First-principles data

rhombohedral FeAl₃O₆ [R3] (temperature: 1600) was studied in PET-OMat, where its maximum minus minimum axial CTE (300–1600 K, uMLIP MD) equals 1.4 10⁻⁶/K. GeNb2O7 [C2/c] (temperature: 1600) was studied in PET-MAD, where its maximum minus minimum axial CTE (300–1600 K, uMLIP MD) equals 3.6 10⁻⁶/K.